First-principles data

DFT-LDA run on POF in P2₁ (remark: without LO-TO splitting) finished: highest Γ-point phonon frequency = 882 cm^-1